Computed values

amorphous In-Ga oxide (In:Ga = 3:1), In atom (bonded to 5 O; 2.76 Å from the defect) at interstitial H (charge -1; as H on metal; nearest metals In at 1.8 Å, In at 2.1 Å, In at 2.8 Å, In at 2.9 Å and In at 3.5 Å); LAK on r2SCAN geometries (remark: such values missed their lab check, which had only other elements; a learned potential made the glass; usually not the lowest form at this charge); C_Q (e²qQ/h) of ¹¹⁵In: -218 MHz
amorphous indium gallium zinc oxide with an atomic ratio of In:Ga:Zn = 10:1:1, In atom (with a share of the trapped electrons; neighbours O at 2.04, 2.29, 2.41 and 2.55 Å; nearest metal In at 2.98 Å; 2.51 Å from the defect) at interstitial H (charge -1; as a hydroxyl; nearest metals In at 2.5 Å, In at 2.6 Å, In at 2.7 Å, In at 2.7 Å and In at 3.0 Å); LAK on r2SCAN geometries (remark: such values missed their lab check, which had only other elements; a learned potential made the glass; it may ionize in a larger cell; metals trap two of the electrons, and in HSE06 such forms are almost never as stable as charge +1; includes a lasting rearrangement of the glass); C_Q (e²qQ/h) of ¹¹⁵In: -530 MHz; quadrupole asymmetry parameter η: 0.20